Calculated properties

Fm-3m TaC(100) on Fm-3m SrSe(100) by r²SCAN+rVV10 with HSE06 band edges (remark: this method failed a lab check: a barrier's change between two metals on one substrate) => n-type SBH 0.601 eV, p-type SBH 2.34 eV
I4/mmm In(101) on P63mc ZnO(0001)A by r²SCAN+rVV10 with HSE06 band edges (remark: this method failed a lab check: a barrier's change between two metals on one substrate) => n-type SBH 0.0193 eV, p-type SBH 2.50 eV; vs lab value: In on ZnO: Schottky barrier for electrons 0.3 eV (300 K, n-type; average where reported values spread)